When Al11Ta2Ti3 (No. 99) is calculated with GGA-PBEsol, the lattice constant a is 3.888 Å, the lattice constant c is 16.54 Å, the density is 5.329 g/cm³, the mean distance to the nearest neighbour is 2.750 Å, the shortest distance from Al to its first shell of neighbours is 2.749 Å and the longest distance from Al to its first shell of neighbours is 2.890 Å. When Se2TaTe2W (No. 187) (at 4 GPa) is calculated with rev-vdW-DF2, the lattice constant a is 3.435 Å, the lattice constant c is 12.85 Å, the density is 9.837 g/cm³, the mean distance to the nearest neighbour is 2.653 Å, the shortest distance from Te to its first shell of neighbours is 2.713 Å and the longest distance from Te to its first shell of neighbours is 2.713 Å. When C3Cr2Nb2Si (No. 156) ((0001) in-plane biaxial strain of +1%) is calculated with DFT-LDA, the lattice constant a is 3.036 Å, the lattice constant c is 21.51 Å, the density is 6.844 g/cm³, the mean distance to the nearest neighbour is 2.135 Å, the shortest distance from Si to its first shell of neighbours is 2.494 Å and the longest distance from Si to its first shell of neighbours is 3.155 Å. In experiments on AgCuSe (eucairite) at ambient pressure, the density is 7.887 g/cm³ (X-ray density). When AgCuSe (No. 63) (at 5 GPa) is calculated with GGA-PBEsol (remark: doubtful), the lattice constant a is 4.085 Å, the lattice constant b is 7.060 Å, the lattice constant c is 7.105 Å, the density is 8.116 g/cm³, the mean distance to the nearest neighbour is 2.422 Å and the shortest distance from Cu to its first shell of neighbours is 2.345 Å. We ran r²SCAN+rVV10 on BiO6Sn2Ta (No. 25) and found that its lattice constant a is 3.854 Å, its lattice constant b is 7.940 Å, its lattice constant c is 5.255 Å, its density is 7.469 g/cm³ and its mean distance to the nearest neighbour is 2.057 Å. We ran PBE+D3(BJ) on WSTe (P-3m1) (-2.25% biaxial strain in the (0001) plane) and found that its lattice constant a is 3.246 Å, its lattice constant c is 13.10 Å, its density is 9.544 g/cm³, its mean distance to the nearest neighbour is 2.509 Å, its shortest distance from W to its first shell of neighbours is 2.410 Å and its longest distance from W to its first shell of neighbours is 2.708 Å. When BiGaInSb (No. 160) is calculated with GGA-PBEsol, the lattice constant a is 4.527 Å, the lattice constant c is 22.42 Å, the density is 6.451 g/cm³, the mean distance to the nearest neighbour is 2.754 Å, the shortest distance from In to its first shell of neighbours is 2.823 Å and the longest distance from In to its first shell of neighbours is 2.848 Å. When AlGaIn2N4 (No. 6) (-2% [001] uniaxial strain) is calculated with GGA-PBEsol, the lattice constant a is 5.493 Å, the lattice constant b is 3.356 Å, the lattice constant c is 5.653 Å, the density is 6.093 g/cm³, the mean distance to the nearest neighbour is 1.960 Å and the shortest distance from Ga to its first shell of neighbours is 1.919 Å. In the lab, unstrained NbP (tetragonal, I41md) shows a density of 6.5 g/cm³ (298 K). In the lab, unstrained NbP (β, NbAs type, I41md) shows a = 3.334, c = 11.378 Å. When NbP (No. 109) ((001) in-plane biaxial strain of +1%) is calculated with GGA-PBEsol, the lattice constant a is 3.352 Å, the lattice constant c is 11.17 Å, the density is 6.554 g/cm³, the mean distance to the nearest neighbour is 2.522 Å, the shortest distance from P to its first shell of neighbours is 2.522 Å and the longest distance from P to its first shell of neighbours is 2.538 Å. When ordered ZnS0.6Se0.4 (No. 160) (at 1 GPa) is calculated with GGA-PBEsol, the lattice constant a is 3.845 Å, the lattice constant c is 47.26 Å, the density is 4.785 g/cm³, the mean distance to the nearest neighbour is 2.330 Å, the shortest distance from S to its first shell of neighbours is 2.302 Å and the longest distance from S to its first shell of neighbours is 2.335 Å. When NiPdSi2 (No. 26) is calculated with GGA-PBE, the lattice constant a is 3.396 Å, the lattice constant b is 5.931 Å, the lattice constant c is 5.411 Å, the density is 6.744 g/cm³ and the mean distance to the nearest neighbour is 2.349 Å. When ordered Ge0.5Si0.5O2 (No. 65) ((001) in-plane biaxial strain of +1.5%) is calculated with GGA-PBEsol, the lattice constant a is 6.153 Å, the lattice constant b is 6.221 Å, the lattice constant c is 2.762 Å, the density is 5.173 g/cm³, the mean distance to the nearest neighbour is 1.819 Å and the shortest distance from Si to its first shell of neighbours is 1.795 Å.